Calculated properties

compound & symmetry & system & method & mean distance between the zinc site and the 6 closest atoms [Å] \\
\hline
Pb2Zn2SeSTe2 & Pm & on the lattice of Pb2Sn2SeSTe2 & HSE & 3.017 \\